[PBE] ordered Zr0.5Ti0.5N (R-3m), (10-10) facet, film 3.6 angstroms in thickness: near-Fermi-level density of states (DOS, window half-width ≈ 0.2 eV) = 0.712 states/eV per atom
[PBEsol] ZrN (zirconium nitride) (P6_3/mmc), (10-10) facet, film 5.5 angstroms in thickness: near-Fermi-level density of states (DOS, window half-width ≈ 0.2 eV) = 0.467 states/eV per atom
[revPBE+D3(BJ)] AuGaS2 (R3m): near-Fermi-level density of states (DOS, window half-width ≈ 0.2 eV) = 0.224 states/eV per atom
[PBE] ordered Hf0.5Zr0.5C (R-3m), (10-10) facet, film 5.7 angstroms in thickness: near-Fermi-level density of states (DOS, window half-width ≈ 0.2 eV) = 0.663 states/eV per atom
[vdW-DF-cx] Cu3Sn intermetallic (P6_3/mmc): near-Fermi-level density of states (DOS, window half-width ≈ 0.2 eV) = 0.259 states/eV per atom
[revPBE] orthorhombic Mo2C, (010) facet, film 9.1 angstroms in thickness: near-Fermi-level density of states (DOS, window half-width ≈ 0.2 eV) = 0.703 states/eV per atom
[PBE+D3(BJ)] ZrTe2 (zirconium telluride) (P-3m1), two-dimensional (2D) nanosheet, 1L: near-Fermi-level density of states (DOS, window half-width ≈ 0.2 eV) = 0.346 states/eV per atom
[RPBE] B27 FeB, (010) facet, film 8.8 angstroms in thickness: near-Fermi-level density of states (DOS, window half-width ≈ 0.2 eV) = 0.884 states/eV per atom, DOS spin polarization near EF = -42.34 %, largest single-site spin moment (m_max) = 1.758 Bohr magnetons
[PBE] HfZrCN (Pmn21), (100) surface, 4.8 Å film: near-Fermi-level density of states (DOS, window half-width ≈ 0.2 eV) = 0.586 states/eV per atom
[PBEsol] TiPdSi2 (titanium palladium silicide) (Pmc2_1), (010) facet, film 9.5 angstroms in thickness: near-Fermi-level density of states (DOS, window half-width ≈ 0.2 eV) = 0.563 states/eV per atom
[SCC-DFTB (tight binding)] 4H-Ag (P6_3/mmc), (0001) facet, film 16.3 angstroms in thickness: near-Fermi-level density of states (DOS, window half-width ≈ 0.2 eV) = 0.339 states/eV per atom
[r²SCAN] L12 Fe3Ge, (111) facet, film 10.5 angstroms in thickness: near-Fermi-level density of states (DOS, window half-width ≈ 0.2 eV) = 0.718 states/eV per atom, DOS spin polarization near EF = -26.27 %, largest single-site spin moment (m_max) = 2.811 Bohr magnetons
[r²SCAN] Nb2MoCN2 (P-6m2): near-Fermi-level density of states (DOS, window half-width ≈ 0.2 eV) = 0.295 states/eV per atom
[r²SCAN] rock-salt YSb (Fm-3m): near-Fermi-level density of states (DOS, window half-width ≈ 0.2 eV) = 0.116 states/eV per atom
[PBE+D3(BJ)] Sn3S2Se3Te (Cm), two-dimensional (2D) nanosheet, 2-layer: near-Fermi-level density of states (DOS, window half-width ≈ 0.2 eV) = 0.103 states/eV per atom
[LDA] SnPtSe4 (C2/m): near-Fermi-level density of states (DOS, window half-width ≈ 0.2 eV) = 0.125 states/eV per atom
[LDA] beta-tin Si (I41/amd), (001) surface, 8.6 Å film (remark: doubtful): near-Fermi-level density of states (DOS, window half-width ≈ 0.2 eV) = 0.526 states/eV per atom
[r²SCAN] Heusler VMn2Al, (110) facet, film 8.1 angstroms in thickness (remark: doubtful): near-Fermi-level density of states (DOS, window half-width ≈ 0.2 eV) = 0.566 states/eV per atom, DOS spin polarization near EF = -2.77 %, largest single-site spin moment (m_max) = 3.214 Bohr magnetons
[r²SCAN] WC-type WN, (11-20) facet, film 7.1 angstroms in thickness: near-Fermi-level density of states (DOS, window half-width ≈ 0.2 eV) = 0.508 states/eV per atom
[PBE] PtNi3 intermetallic (C2/m): near-Fermi-level density of states (DOS, window half-width ≈ 0.2 eV) = 1.571 states/eV per atom, DOS spin polarization near EF = -72.77 %, largest single-site spin moment (m_max) = 0.741 Bohr magnetons
[LDA] TaSi2C3 (P3m1), (11-20) facet, film 9.5 angstroms in thickness: near-Fermi-level density of states (DOS, window half-width ≈ 0.2 eV) = 0.195 states/eV per atom
[optB86b-vdW] Co4Pd3 intermetallic (C2/m): near-Fermi-level density of states (DOS, window half-width ≈ 0.2 eV) = 0.952 states/eV per atom, DOS spin polarization near EF = -70.06 %, largest single-site spin moment (m_max) = 1.788 Bohr magnetons
[LDA] Rh, (110) film, about 8 Å thick, with Fe for the outermost Rh: near-Fermi-level density of states (DOS, window half-width ≈ 0.2 eV) = 1.457 states/eV per atom, DOS spin polarization near EF = -11.95 %, largest single-site spin moment (m_max) = 2.915 Bohr magnetons
[vdW-DF-cx] SnSi2CGe2 (Imm2), (010) surface, 7.7 Å film: near-Fermi-level density of states (DOS, window half-width ≈ 0.2 eV) = 0.402 states/eV per atom